According to HSE06, BaZrAs<sub>2</sub>O<sub>8</sub> (space group C2/m, monoclinic) has an enthalpy of formation of -2.30 eV atom⁻¹.
According to r2SCAN, MgLu<sub>3</sub>O (space group Pm-3m, cubic) has an enthalpy of formation of -1.24 eV atom⁻¹.
At the r²SCAN+D4 level, Zn<sub>2</sub>AlBiO<sub>6</sub> (space group R3, rhombohedral) (remark: doubtful: it includes the strain energy of another functional's geometry) shows an enthalpy of formation of -1.81 eV atom⁻¹.
According to PET-OMAD-S (machine-learned potential), HfZrZnIn (space group P4mm, tetragonal) has an enthalpy of formation of -0.29 eV atom⁻¹.
According to r²SCAN+rVV10, AlSiTe<sub>3</sub> (space group C2/m, monoclinic) has an enthalpy of formation of -0.33 eV atom⁻¹.
At the HSE06 level, Ag<sub>3</sub>Zn<sub>2</sub>Al (space group Cmmm, orthorhombic) shows an enthalpy of formation of -0.06 eV atom⁻¹.
At the r²SCAN+rVV10 level, Zn<sub>2</sub>GeO<sub>4</sub> (space group Imma, orthorhombic) shows an enthalpy of formation of -1.78 eV atom⁻¹.
According to WC, LiRhS<sub>2</sub> (space group P-3m1, trigonal) has an enthalpy of formation of -0.87 eV atom⁻¹.
According to r2SCAN, Cs<sub>3</sub>NaAuI<sub>2</sub>Cl (space group Pm, monoclinic) has an enthalpy of formation of -1.47 eV atom⁻¹.
At the PBEsol level, ZrTiOSe (space group P-6m2, hexagonal) shows an enthalpy of formation of -1.78 eV atom⁻¹.
At the HSE06 level, ZnAsSe (space group P-3m1, trigonal) shows an enthalpy of formation of -0.38 eV atom⁻¹.
According to rev-vdW-DF2, Cd4MgS5 (space group I-4m2) (remark: doubtful: it includes the strain energy of another functional's geometry) has an enthalpy of formation of -0.87 eV atom⁻¹.
At the r2SCAN level, Lu<sub>3</sub>ScB<sub>8</sub> (space group P6/mmm, hexagonal) shows an enthalpy of formation of -0.81 eV atom⁻¹.
At the optB86b-vdW level, KBa<sub>2</sub>O<sub>6</sub>At (space group R-3, rhombohedral) (remark: doubtful: it includes the strain energy of another functional's geometry) shows an enthalpy of formation of -1.91 eV atom⁻¹.
According to LDA, Zr<sub>6</sub>C (space group P-31m, trigonal) (remark: doubtful: it includes the strain energy of another functional's geometry) has an enthalpy of formation of -0.20 eV atom⁻¹.
At the RPA@r²SCAN level, V<sub>4</sub>WFe (space group Cmmm, orthorhombic) shows an enthalpy of formation of -0.11 eV atom⁻¹.
At the MACE-MPA-0 (machine-learned potential) level, ordered ZrAl<sub>0.5</sub>In<sub>0.5</sub> (space group I4/mmm, tetragonal) shows an enthalpy of formation of -0.36 eV atom⁻¹.
According to r2SCAN, VWP2 (space group P-3m1) has an enthalpy of formation of -0.67 eV atom⁻¹.
According to LDA, SrPdCl<sub>6</sub> (space group R-3m, rhombohedral) (remark: doubtful: it includes the strain energy of another functional's geometry) has an enthalpy of formation of -1.35 eV atom⁻¹.
According to PET-MAD-S 1.6 (machine-learned potential), Cd<sub>2</sub>SnS<sub>3</sub> (space group Immm, orthorhombic) has an enthalpy of formation of -0.63 eV atom⁻¹.
At the HSE06 level, LaMo<sub>5</sub> (space group P4/mmm, tetragonal) shows an enthalpy of formation of 0.35 eV atom⁻¹.
At the HSE06 level, SrZnSbH (space group P3m1, trigonal) shows an enthalpy of formation of -0.70 eV atom⁻¹.
At the rSCAN level, W<sub>3</sub>Pd (space group Pm-3n, cubic) shows an enthalpy of formation of 0.24 eV atom⁻¹.
At the LDA level, VInAsF<sub>6</sub> (space group P3, trigonal) (remark: doubtful: it includes the strain energy of another functional's geometry) shows an enthalpy of formation of -2.11 eV atom⁻¹.
According to MACE-MPA-0+D3(BJ) (machine-learned potential), Cs<sub>2</sub>SrMgI<sub>2</sub>Br<sub>4</sub> (space group I4/mmm, tetragonal) has an enthalpy of formation of -2.00 eV atom⁻¹.
At the r2SCAN level, RbCrSe2 (space group I-4m2) shows an enthalpy of formation of -0.91 eV atom⁻¹.
At the r2SCAN level, VIrSn (space group F-43m) shows an enthalpy of formation of -0.41 eV atom⁻¹.
According to r²SCAN+rVV10, CdPbSSe (space group P-6m2) has an enthalpy of formation of -0.66 eV atom⁻¹.
At the PBEsol level, Ba<sub>3</sub>OS<sub>2</sub> (space group P-3m1, trigonal) shows an enthalpy of formation of -2.21 eV atom⁻¹.
According to LDA, Y5SbAs4 (space group Immm) (remark: doubtful: it includes the strain energy of another functional's geometry) has an enthalpy of formation of -1.55 eV atom⁻¹.
At the HSE06 level, Cs2SeF2Cl4 (space group I4/mmm) shows an enthalpy of formation of -1.54 eV atom⁻¹.
According to PET-OMat-S (machine-learned potential), RuCd<sub>2</sub> (space group I4/mcm, tetragonal) has an enthalpy of formation of 0.25 eV atom⁻¹.